Simulation summary

PbSe3 [#11] | HSE06 | calculated energy band gap: 0.22 eV
alpha-molybdenum diboride [#191] | r²SCAN | shear modulus G: 172 GPa | tensile modulus: 435 GPa [experimental value: MoB2 (phase not stated): Young's modulus 569 GPa]